DFT results

Formula & Case & Theory & Remark & Interfacial O–V contact density (O in the film, V in the electrode) [per nm²] & Length of the shortest contact between oxygen in the film and vanadium in the electrode [Å] & Average contact length d$_{avg}$ from oxygen in the film to vanadium in the electrode [Å] & Interfacial Zn–V contact density (Zn in the film, V in the electrode) [per nm²] & Length of the shortest contact between zinc in the film and vanadium in the electrode [Å] & Average contact length d$_{avg}$ from zinc in the film to vanadium in the electrode [Å] \\
\hline
short-circuited VN(111)/Zn$_{0.67}$Mg$_{0.33}$O(0001)/VN(111) capacitor with a wurtzite film and N-terminated electrodes & thickness: 8 cation planes, alloy ordering: zigzag chains of the minority cation, electrodes: B1 VN strained to the film, model: abrupt, single-domain, interface: the one P points away from & r²SCAN+rVV10 & not checked against measurements; an electrode reconstructed & 7.3 & 1.90 & 1.92 & 14.7 & 2.93 & 3.13 \\